Q: What does transition-state theory on ωB97M-V//r²SCAN+rVV10 give for the reaction O-[C5H13O2Si]* + Ru(EtCp)2 → O-Ru(EtCp)* + [C5H13O2Si]EtCp (Ru(EtCp)2 = bis(ethylcyclopentadienyl)ruthenium) at a full inhibitor layer of trimethoxy(propyl)silane (bound by Si(nPr)(OMe)3 + H* → SiC5H13O2* + CH4O; 2.8 per nm²) on amorphous SiO2 with 4.1 OH per nm² (1.45 nm² cell, gas at 10 Pa) (remark: not checked against measurements; from a constrained structure, not a true saddle; one patch of a glass that a learned potential made; the final products' energy is unknown; the slab has a lower form; with estimated vibrations)?
A: The lg(r_net / s⁻¹) per site, competing pathways excluded, T = 150 °C is -64.0, the lg(r_net / s⁻¹) per site, competing pathways excluded, T = 250 °C is -52.4 and the lg(r_net / s⁻¹) per site, competing pathways excluded, T = 350 °C is -44.5.

Q: What does r²SCAN ΔSCF on r²SCAN+rVV10 geometries give for an O atom (in HOZn; bonded to H and Zn, and to Zn of the surface) of the adsorbed product of the step O-ZnEt* + H2O → O-Zn(OH)* + C2H6 (earlier: ZnEt2 binds at O-H and loses Et as C2H6) on amorphous InGaZnO4 surface with OH at an areal density of 6.9 nm⁻² (adsorbate coverage of 0.86 per nm²) (remark: its lab check passed, but had no case like this; one small patch, and a learned potential made the glass; the surface is metastable, as it has a lower form; the product may have lower forms)?
A: The O 1s binding energy (referenced to the vacuum level of the adsorbate-free surface, calibrated to one measured line) is 536.72 eV, the O 1s CLS relative to the substrate component is 2.17 eV, the initial-state contribution to the O 1s core-level shift relative to the substrate peak is 0.67 eV and the final-state relaxation term in BE(O 1s) − BE(substrate O 1s) is 1.50 eV.